Computed values

CoNiTe2 (P-3m1), +1% uniaxial strain along [0001]
functional: DFT-LDA
calculated E_gap: 0.00 eV